Simulation summary

According to HSE, NbSi3C4 (Cm, No. 8) has a ΔEf of 0.0 eV per atom.

At the SevenNet-0 (machine-learned potential) level, Ru2Ca3Sr5N8 (P1, No. 1) shows a bulk modulus of 42 GPa.